Computed values

Q: What does hybrid DFT (HSE06) give for MoNiGe (molybdenum nickel germanide) (space group Imma)?
A: The density of states within about 0.2 eV of the Fermi level is 0.350 states/eV per atom.